Simulation summary

compound, space group, system, functional, remark, work function [eV]
LaRuGe3, I4mm, "(100) surface, 8.8 Å film", BLYP, -, 3.71
(101)-oriented Ta4VMn5 surface, P4/mmm, 11.7 Å slab, r2SCAN, -, 3.87
YSc2Pd4In, R-3m, "(10-10) surface, 4.0 Å film", LDA, -, 3.12
BiSb3Se4Te2, -, "Br substituting for Te (next to 1 Bi and 5 Sb) in a sheet, 1 in 4", PBEsol+D3(BJ), -, 4.66
(100)-oriented La4GaSb surface, C2/c, 8.2 Å slab, PBEsol, -, 2.74
(100)-oriented FrNa2Bi surface, Pmmn, 8.2 Å slab, r2SCAN+D3(BJ)-ATM+SOC, -, 2.81
(0001)-oriented Co2Si3 surface, P-3m1, 18.5 Å slab, r2SCAN, -, 4.85
(100)-oriented CuTiGe surface, I4/mmm, 10.8 Å slab, HSE06, -, 4.38
(110)-oriented ScHfRuCo surface, P4mm, 6.7 Å slab, PBEsol, -, 4.30
(001)-oriented VIr2Al8 surface, Immm, 5.5 Å slab, r2SCAN, -, 4.53
Pt4Ag, -, "thin film exposing the (101) face, thickness ≈ 10 Å, indexed as {531} in the underlying cubic cell, Pd substituted for the outermost Pt", BEEF-vdW, -, 4.99
(100)-oriented Ag2Al surface, C2/c, 3.5 Å slab, BEEF-vdW, -, 4.54
PdZrSb2, -, "thin film exposing the (100) face, thickness t ≈ 8 Å (ordered-cell indices)", rVV10, -, 4.49
(001)-oriented NiCu surface, I41/amd, 8.7 Å slab, HSE06, doubtful, 4.11
Sr6MgAg, -, "(100) film, about 9 Å thick ({110} on the underlying tetragonal axes)", PBEsol, -, 2.69
TiTa2Nb2, C2/m, "(100) surface, 13.4 Å film", PBEsol, -, 3.95
HfNb2CN2, I4mm, "(110) surface, 11.1 Å film", HISS, doubtful, 2.78
HfTa6Mo2, C2/m, "(100) surface, 9.8 Å film", r2SCAN+SOC, -, 3.93
(110)-oriented Ag2Cu3Al8 surface, Cmmm, 20.5 Å slab, r2SCAN+SOC, doubtful, 4.45
MgZrNi2, -, "thin film exposing the (010) face, thickness t ≈ 10 Å (ordered-cell indices)", PBEsol, -, 3.84
Sc3RhGaAl2Sn2, -, "thin film exposing the (010) face, film thickness ca. 12 Å, Miller–Bravais indices {10-10} in the underlying hexagonal lattice", PBEsol, -, 3.76
MgRuIrSn, F-43m, "(110) surface, 4.4 Å film", PBEsol, -, 3.85
(110)-oriented ZrCuGa surface, F-43m, 10.5 Å slab, r2SCAN, -, 3.99
(010)-oriented Sc3FeC4 surface, Immm, 4.3 Å slab, PBEsol, -, 3.57
(110)-oriented NbWMo surface, I4mm, 11.2 Å slab, r2SCAN, -, 4.52
(10-10)-oriented Ru2RhAl3 surface, P-3m1, 14.6 Å slab, mBEEF, -, 4.54
(11-20)-oriented ordered InP0.8As0.2 surface, R-3m, 7.7 Å slab, r2SCAN, -, 4.88
(001)-oriented Rb2TcBr2I4 surface, C2/m, 12.6 Å slab, r2SCAN+D3(BJ), -, 5.33
(0001)-oriented MgAg3Ga3 surface, R-3, 10.4 Å slab, PBEsol, -, 4.42
(100)-oriented La2Au2Ga surface, P4/mbm, 15.7 Å slab, r2SCAN, -, 3.00
NbTi2SiC4, P3m1, "(11-20) surface, 4.9 Å film", PBEsol, -, 3.91
(111)-oriented L12 ZrPt3 surface, -, 6.9 Å slab, r2SCAN, -, 5.02